## bare Cu(111) surface relative to amorphous SiO2 with 4.1 OH nm⁻², initial uptake of (cyclopentadienyl)tris(dimethylamido)hafnium after the inhibitor 1,2,4-triazole (100 Pa; a full layer wherever it stays), gas-phase precursor at a pressure of 10 Pa
transition-state theory on rev-vdW-DF2//r2SCAN+rVV10 (no better than guessing on published processes) results
remark: this method missed its lab check on sticking probabilities; first steps on ideal surfaces, not a film's selectivity; one patch of a glass that a learned potential made; the slab has a lower form; this approach missed its lab check on selectivity; uptake on Cu(111) is rough
decadic logarithm of the uptake rate ratio r(Cu(111))/r(SiO2) at 150 °C: -8.2
decadic logarithm of the uptake rate ratio r(Cu(111))/r(SiO2) at 250 °C: -7.9
decadic logarithm of the uptake rate ratio r(Cu(111))/r(SiO2) at 350 °C: -7.6